{"formula": "hexagonal MoP", "sg": "P-6m2", "case": "unsupported 0.84-nm-thick nanosheet with (10-10) faces, made, non-symmetric slab, 6 layers of atoms, phosphorus-terminated upper face decorated with ordered chlorine adatoms at an areal density of 9.7 nm⁻²", "xc": "DFT-r2SCAN", "separation of atomic planes 1 and 2 from the top after relaxation [angstrom]": 1.053, "separation of atomic planes 2 and 3 from the top after relaxation [angstrom]": 1.861, "separation of atomic planes 3 and 4 from the top after relaxation [angstrom]": 0.955}